Computed values

4H-Ge, (0001)-oriented surface, 6.7 Å slab, dangling bonds saturated with H by PBEsol → E_vac − E_CBM 3.8 eV
scheelite SrWO₄, (001)-oriented surface, 11.8 Å slab by PBEsol → E_vac − E_CBM 2.9 eV
HfS₂ (P6₃mc), 2D form, 4 monolayers by PBE (remark: doubtful) → E_vac − E_CBM 5.3 eV
MgSnCTe (R3m), (112̄0)-oriented surface, 5.8 Å slab by PBE → E_vac − E_CBM 4.1 eV
GeTe, (100)-oriented film, ~12 Å thick by rev-vdW-DF2 → E_vac − E_CBM 3.8 eV
Zr3TiSe8 (Pmm2), sheet, 1 layer by HSE03 (remark: doubtful) → E_vac − E_CBM 5.1 eV
ordered Ga₀.₅Al₀.₅N, (112̄0)-oriented film, ~8 Å thick by PBEsol → E_vac − E_CBM 3.6 eV
WSSe (R3m), 2D form, 2 monolayers by SCAN (remark: doubtful) → E_vac − E_CBM 4.8 eV
BN (P6̄m2), 2D form, 4 monolayers by LDA (remark: doubtful) → E_vac − E_CBM 2.1 eV [measured: BN (cubic, F-43m): electron affinity -0.3 eV]
anhydrite (CaSO₄), (100)-oriented surface, 7.0 Å slab by r²SCAN → E_vac − E_CBM 1.3 eV
MnZnBr₄ (P2/m), 2D form, 1-layer by HSE06 → E_vac − E_CBM 3.5 eV
Ga2AlP3 (I-4m2), (100) surface, 3.9 Å film by PBE → E_vac − E_CBM 3.7 eV
Sc₆Se₃Te₄S₂, 2D form by HSE03 (remark: doubtful) → E_vac − E_CBM 4.5 eV
ordered Sc₀.₇₅In₀.₂₅N (R3̄m), (112̄0)-oriented surface, 8.1 Å slab by PBE → E_vac − E_CBM 3.2 eV
alpha-cristobalite SiO₂, (100)-oriented surface, 12.7 Å slab by PBE → E_vac − E_CBM 4.5 eV [measured: SiO2 (phase not stated): electron affinity 0.9 eV]
BaZnF4 (Cmc21), (010) surface, 21.8 Å film by B3LYP → E_vac − E_CBM 1.7 eV
MgGeN₂ (P3m1), (112̄0)-oriented surface, 6.4 Å slab by r²SCAN → E_vac − E_CBM 3.7 eV
Hg₂ZnTe₃, (010)-oriented film, thickness ≈ 13 Å, indexed as {110} in the underlying cubic cell by PBEsol → E_vac − E_CBM 4.1 eV
TlI (Cmcm), 2D form, 4 monolayers by HSE06@PBE → E_vac − E_CBM 2.8 eV [measured: TlI (Cmcm): electron affinity 3 eV (p-type)]
TlAlPAs (P3m1), (112̄0)-oriented surface, 10.3 Å slab by optB86b-vdW → E_vac − E_CBM 4.4 eV
ε-GaSe, 2D form, 4 monolayers by LDA → E_vac − E_CBM 4.5 eV [measured: GaSe (phase not stated): electron affinity 3.35 eV]
polar orthorhombic ZrO₂, (100)-oriented surface, 7.9 Å slab by HSE06@PBE → E_vac − E_CBM 3.0 eV [measured: ZrO2 (phase not stated): electron affinity 2.4 eV]
Hf₂SnS₆, neutral Sn on the S site (next to 2 Hf and 1 Sn) in a sheet, 27 atoms per supercell by r²SCAN (remark: doubtful: the k-points may have missed a band edge, or a crossing of bands) → E_vac − E_CBM 5.4 eV
Zn4S2SeTe (Cm), (010) surface, 4.0 Å film by HSE06@PBE → E_vac − E_CBM 3.0 eV
cubic K₃Sb, (110)-oriented surface, 17.4 Å slab by HSE06 → E_vac − E_CBM 1.9 eV [measured: K3Sb (cubic, Fm-3m): electron affinity 0.9 eV (p-type)]
AlP, (110)-oriented film, ~8 Å thick by HSE06 → E_vac − E_CBM 4.1 eV
ordered Ga₀.₄Al₀.₆P₀.₄As₀.₆ (Imm2), (100)-oriented surface, 7.9 Å slab by HSEsol → E_vac − E_CBM 4.1 eV
Sc₃Sb₅Te₁₂, 2D form by HSEsol (remark: doubtful) → E_vac − E_CBM 4.4 eV
SnZnTe2 (R3m), sheet, 2 layers by PBE0@PBE (remark: doubtful) → E_vac − E_CBM 3.3 eV
β-MgCl₂, 2D form, 3 monolayers by r2SCAN+D3(BJ) → E_vac − E_CBM 1.8 eV
ordered GaP₀.₅As₀.₅, (100)-oriented film, approximately 8 Å in thickness, {11-20}-oriented in the parent hexagonal frame, antimony in place of the outermost arsenic by TPSS → E_vac − E_CBM 3.7 eV
BiSb₃S₃Te₃ (Cm), 2D form, 2 monolayers by LDA (remark: doubtful) → E_vac − E_CBM 5.6 eV